Simulation summary

Task: estimate the HSE06 result for TiTa3Si2 in Fmm2 (+0.5% biaxial strain in the (001) plane).
Answer: lowest optical phonon frequency at Γ (imaginary shown as negative) 113.3 cm⁻¹

Q: What does PET-OMAD-S+D3(BJ) (machine-learned potential) give for InAl2Te3 in C2/m?
A: The B_0 is 30 GPa.

Task: estimate the PBEsol+D3(BJ)+SOC result for MgCdAt4 in I41/a (remark: doubtful: it includes the strain energy of another functional's geometry).
Answer: formation enthalpy -0.32 eV per atom

Q: What does r2SCAN give for Mo7Ti in #65?
A: The dimensionless electron–phonon coupling λ_el-ph is 0.239 and the electron mean free path at 300 K is 18.18 nm.